Calculated properties

Q: What does PBEsol+DMFT give for Fe₇Ga₃ in C2/m?
A: The calculated bandgap energy is 0.00 eV.